r2SCAN with HSE06 band edges gives a Ti dopant on an In site in w-InN (μ_Ti = -3.77 eV and μ_In = 0 eV, referenced to the elements) (remark: an unsure finite-size correction; not checked against measurements) a formation energy with Fermi level at valence band top (charge +1) of -1.17 eV and a formation energy with Fermi level in mid gap of -0.83 eV.